Crystal, Symmetry, System, Theory, Remark, Result, measured
rock-salt aluminium nitride, -, "antimony substituting for aluminum (SbAl), 1 out of 27", DD-r2SCANH, -, calculated widest gap near the Fermi level 4.142 eV; calculated gap between filled and empty levels 4.142 eV, "undoped AlN (adamantine, P63mc): band gap 6.2 eV (300 K)"
AuCuSn2, P-3m1, -, GGA-PBEsol, without LO-TO splitting, highest zone-center phonon 240 cm-1, -
(0001)-oriented hexagonal YH3O3 surface, P63/m, 5.2 Å thin film, vdW-DF3-opt1, -, electron affinity 2.0 eV, -
(100)-oriented Nb2MoGa2 surface, P4/mbm, 6.7 Å thin film, MVS, -, work function 4.3 eV, -